DFT results

crystal	system	functional	remark	result
polar orthorhombic Hf0.5Zr0.5O2 (space group 29) with cation-site Mg at 3.12% and compensating O vacancies on 1.56% of the O sublattice	fully relaxed Zr16Hf15MgO63 supercell, one special quasi-random structure	r2SCAN+rVV10	not checked against measurements	mean optical permittivity 4.83
splitting of the Si–Si linkage in Si(SiH3)F2-SiH3 (a molecular model of silicon) by the combined action of two HF in water	with 3 extra waters treated explicitly, 1 mol L⁻¹ preassembled etchant, via an associative path other than the lowest path identified	LC-ωPBE-D3(BJ)/SMD//B3LYP-D4	this method missed its lab check; the vibrations don't confirm a saddle	Gibbs energy barrier at 25 °C (largest rise from the reactants or any minimum reached first) 108.2 kJ/mol
HF/α-Al2O3(0001) adsorption system (2.9 molecules nm⁻², initially clean surface)	reaction HF(g) → HF(surface, split or whole), surface unit cell of 1.37 nm²	rev-vdW-DF2//r2SCAN+rVV10	not checked against measurements	mean reaction energy (from zero up to this coverage) -2.21 eV; mean reaction energy (from 0.7 per nm² up to this coverage) -2.18 eV
gas-phase reaction HMe-amd → CH3NC(CH3)NH + CH3	HMe-amd: N,N'-dimethylacetamidine	a collision-limit estimate on PBE0-D3(BJ) with Lindemann falloff	not checked against measurements	log10 of an upper bound on the rate constant in s⁻¹ (300 °C, in 100 Pa of N2) -11.0